Crystal & Space group & System & Functional & Remark & Result & measured \\
\hline
MgZn3S4 & Pmm2 & P replacing S (next to 2 Mg and 2 Zn), +3% equibiaxial strain parallel to (001), P doping level 12.5% & RPBE & - & highest spin magnetic moment among all atomic sites 0.529 μ_B & - \\
MgZrTiO5 & Amm2 & N replacing O (next to 2 Mg and 2 Ti), 10% N substitution & r2SCAN & doubtful: two programs disagree under PBEsol & highest spin magnetic moment among all atomic sites 0.548 μ_B & - \\
rutile-type CoF2(100) & - & film thickness 9.2 Å & PBE+U & - & highest spin magnetic moment among all atomic sites 2.785 μ_B & - \\
CoCl2 & P-3m1 & two-dimensional (2D) nanosheet, layer count 2 & rev-vdW-DF2 & - & highest spin magnetic moment among all atomic sites 2.482 μ_B & - \\
CrOBr & - & two-dimensional (2D) nanosheet & r2SCAN & - & highest spin magnetic moment among all atomic sites 2.896 μ_B & - \\
FeCoP & P-62m & - & revPBE & - & highest spin magnetic moment among all atomic sites 1.778 μ_B & - \\
Cd3Mn2ZnO6 & Cm & - & PBE & - & highest spin magnetic moment among all atomic sites 4.259 μ_B; mixing enthalpy with respect to Cm CdZnO2 and Cm CdMnO2 -3.151 meV atom⁻¹ & - \\
calcite-type FeBO3 & R-3c & - & PBEsol+U & - & highest spin magnetic moment among all atomic sites 4.269 μ_B & ordered moment 4.7 μB (for Fe, 77 K) \\